Computed values

Q: What does DFT-HSE06 give for Ga vacancy near the pseudomorphic Al0.5Ga0.5N/GaN(0001) interface (1.6-Å depth in GaN relative to interface 2, (000-1) (N-polar) GaN face adjoining Al0.5Ga0.5N, bonded to 4 N atoms) (remark: one site in one model; a metastable level; a broken-symmetry spin state; this method missed its lab check)?
A: The thermodynamic charge-state transition energy (+1/0) from the valence band top of GaN is 0.69 eV, the trap depth below the GaN conduction band edge, +1/0 transition is 2.52 eV, the thermodynamic charge-state transition energy (+1/0) from the valence band top of Al0.5Ga0.5N is 1.00 eV and the trap depth below the Al0.5Ga0.5N conduction band edge, +1/0 transition is 3.14 eV.